compound  symmetry  theory  formation energy from the elements [eV atom⁻¹]
Tm2GeS  I41/amd  r2SCAN meta-GGA  -1.70